| crystal | symmetry | system | method | remark | result |
|---|---|---|---|---|---|
| O$_8$SiTi$_3$ | Cmmm, orthorhombic | [010], [100] shear strain component = +1.2% | DFT (PBEsol) | - | mean NN distance 1.858 Å; minimum distance from O to its nearest neighbors 1.788 Å; longest O bond length in the first coordination shell 1.978 Å |
| Bi$_3$GeSbTe$_7$ | P3m1, trigonal | (0001) in-plane biaxial strain of +2.4%, no out-of-plane cell relaxation | r2SCAN+rVV10 | - | mean NN distance 3.081 Å; minimum distance from Te to its nearest neighbors 3.039 Å; longest Te bond length in the first coordination shell 3.294 Å |
| PbSi$_4$ | Cm, monoclinic | constrained to the SnSi$_4$ lattice | DFT (PBEsol) | - | mean NN distance 2.382 Å; average of the 4 shortest interatomic distances from the Pb site 2.569 Å |
| BaNiS$_2$ | P4/nmm, tetragonal | +2% strain along the [110] axis, no transverse cell relaxation | DFT (PBEsol) | - | mean NN distance 2.482 Å; minimum distance from Ba to its nearest neighbors 3.092 Å; longest Ba bond length in the first coordination shell 3.651 Å |
| NV | P-6m2, hexagonal | constrained to the TaN lattice | DFT (PBE) | - | mean NN distance 2.236 Å; average of the 6 shortest interatomic distances from the V site 2.236 Å |
| SnSiO4 | Cmmm | +4.5% shear strain between [001] and [010] | DFT (r2SCAN) | - | mean NN distance 1.821 Å; minimum distance from Sn to its nearest neighbors 2.013 Å; longest Sn bond length in the first coordination shell 2.070 Å |
| NbS$_8$W$_3$ | - | 2D slab, ε = +2.4% along the shortest lattice translation, zero transverse strain | DFT (PBEsol) | - | mean NN distance 2.402 Å; vertical distance between the top and bottom atoms 3.104 Å; minimum distance from Nb to its nearest neighbors 2.445 Å; longest Nb bond length in the first coordination shell 2.466 Å |
| wurtzite GaN | P63mc | +3% biaxial strain in the (0001) plane, other dimensions held | DFT (PBEsol) | - | mean NN distance 1.975 Å; minimum distance from Ga to its nearest neighbors 1.975 Å; longest Ga bond length in the first coordination shell 1.990 Å |
| Mg$_4$O$_7$Zn$_3$ | Cm, monoclinic | +3% strain along the [001] axis, no transverse cell relaxation | DFT (PBEsol) | - | mean NN distance 2.125 Å; minimum distance from Mg to its nearest neighbors 2.114 Å; longest Mg bond length in the first coordination shell 2.141 Å |
| TaWN2 | Imm2 | +6.75% shear strain between [100] and [001] | DFT (PBE) | - | mean NN distance 2.190 Å; minimum distance from W to its nearest neighbors 2.193 Å; longest W bond length in the first coordination shell 2.268 Å |
| Ba$_2$Cd$_3$Li$_2$Sn$_3$ | Cm, monoclinic | (100) in-plane biaxial strain of -2.25%, no out-of-plane cell relaxation | DFT (PBEsol) | doubtful: the k-mesh, or the interpolation on it, may be too coarse | mean NN distance 2.859 Å; minimum distance from Sn to its nearest neighbors 2.644 Å; longest Sn bond length in the first coordination shell 3.005 Å |
| LaO$_8$ScTa$_2$ | P2, monoclinic | constrained to the YScTa$_2$O$_8$ lattice | DFT (PBEsol) | - | mean NN distance 1.958 Å; average of the 6 shortest interatomic distances from the La site 2.341 Å |